DFT results

reaction Ru(CH2CHCH2)2(cod)* → Ru(CH2CHCH2)(CH2CCH2)(cod)* + H* on Ru(0001), cod: 1,5-cyclooctadiene
functional: harmonic transition-state theory on optB88-vdW//rev-vdW-DF2
remark: the same calculation in rev-vdW-DF2 missed its lab check on barriers; it probably has a faster way to split
log10 of the forward rate constant in s⁻¹ at 200 °C: 10.1
log10 of the forward rate constant in s⁻¹ at 300 °C: 10.6
log10 of the forward rate constant in s⁻¹ at 400 °C: 11.0
log10 of the reactive sticking coefficient at 300 °C: 0.0